Calculated properties

We ran GGA-PBEsol on rock salt YN (Fm-3m, no. 225) ((001) in-plane biaxial strain of +0.8%) (remark: doubtful: the gap is so narrow that the bands may be crossed or inverted) and found that its calculated band gap is 0.04 eV. When unstrained YN (Fm-3m) is measured, the band gap is 1.5 eV. We ran rev-vdW-DF2 on Ba2BiTaO6 (Pmm2, no. 25) (using the Pb2BiTaO6 cell parameters) and found that its mean electron mass is 0.95 electron masses. When Ru2CoNiAl4 (R-3m, no. 166) is calculated with r²SCAN, the density of states within about 0.2 eV of the Fermi level is 0.190 states/eV per atom. When FeOCl (P2/c, no. 13) (-1.5% axial strain in the [100] direction) is calculated with LDA+U (remark: doubtful: it includes the strain energy of another functional's geometry), the energy relative to the unstrained cell is -7.344 meV/atom. When defect chalcopyrite ZnGa2Se4 (I-4) (+2% biaxial strain in the (001) plane, other dimensions held) is calculated with GGA-PBEsol, the mean distance to the nearest neighbour is 2.441 Å, the shortest distance from Se to its first shell of neighbours is 2.434 Å and the longest distance from Se to its first shell of neighbours is 2.477 Å. When MnCr2VO8 (C2/m, no. 12) is calculated with r²SCAN, the largest spin moment on one atom is 2.800 μB. We ran revTPSS on GeSnPCl (R3m, no. 160) and found that its calculated band gap is 0.00 eV. We ran MACE-MPA-0+D3(BJ) (machine-learned potential) on InAl2Sb3 (P3m1) (at 1.5 GPa) and found that its volume is 29.9 Å³ per atom. We ran GGA-PBE on ZnO (F-43m, no. 216) (-0.8% axial strain in the [111] direction) and found that its lattice constant a is 4.614 Å, its density is 5.504 g/cm³, its mean distance to the nearest neighbour is 1.997 Å, its shortest distance from Zn to its first shell of neighbours is 1.997 Å, its longest distance from Zn to its first shell of neighbours is 1.998 Å and its mean transverse strain is 0.234 %. Experiment gives unstrained ZnO (P63mc) a density of 5.61 g/cm³ (theoretical density). Experiment gives unstrained ZnO (zinc-blende, F-43m) a = 4.47 Å. When Rb2PdTe2 (Immm, no. 71) is calculated with LDA, the lowest optical phonon at the zone centre (negative if imaginary) is 42.87 cm⁻¹. When LaIr3Ge2 (P6/mmm, no. 191) (+1.5% axial strain in the [1-100] direction) is calculated with GGA-PBEsol, the calculated band gap is 0.00 eV. We ran BLYP on BaPbHfZrO6 (Pmmm, no. 47) (remark: doubtful: it includes the strain energy of another functional's geometry) and found that its energy of formation is -3.10 eV per atom.